Calculated properties

NiIr2Ti3Si3 (P-62m) was studied in HSE06 hybrid DFT, where its calculated band gap equals 0.00 eV.